First-principles data

Compound	Symmetry	Functional	Result
SnScRbO<sub>4</sub>	No. 31	r2SCAN+rVV10	calculated band gap 3.39 eV
PbRb<sub>4</sub>O<sub>4</sub>	No. 114	GGA-PBE	magnetic moment 0.00 μB/atom